a Si dangling bond (backed by two Si and one O) near the interface of Al-doped HfO2/SiO2 on Si(001), 0.5 Å into the Si from interface 1, the upper (001) face of Si against SiO2, total charge 0, reaction: Si• + H2 → Si-H + H by HISS (remark: one path at one site in one model; the same calculation in HSE06 missed its lab check) → E_a (forward) 0.89 eV, energy of the transition state relative to the final state 0.07 eV, reaction energy 0.82 eV
a Si dangling bond (backed by three Si) near the interface of SiO2 on Si0.75Ge0.25(001) strained to Si, 0.8 Å into the Si0.75Ge0.25 from interface 2, total charge +1, reaction: Si-H + H on an anion → bare Si + H2 by HISS (remark: one path at one site in one model; the H2 is bound to the site; the reactants have a lower arrangement; the same calculation in HSE06 missed its lab check) → E_a (forward) 0.36 eV, reaction energy 0.04 eV
C₃-back-bonded Si dangling bond near the polar-face interfaces of nitrided SiO2 with 4H-SiC, 0.7 Å into the 4H-SiC from interface 1, the Si face, (0001), of 4H-SiC against nitrided SiO2, total charge 0, reaction: Si• + HF → Si-F + H by r2SCAN+rVV10 (remark: one path at one site in one model; the reactants have a lower arrangement; not checked against measurements) → E_a (forward) 0.94 eV
Si•(O₂Si) dangling bond near the Si(001)/SiO2 boundary in interface model 2, 0.9 Å into the amorphous SiO2 from interface 1, total charge +1, reaction: Si-H + H on an anion → bare Si + H2 by HSE06 (remark: one path at one site in one model; the bonds that change differ from those named; the reactants have a lower arrangement; this method missed its lab check) → E_a (forward) 0.35 eV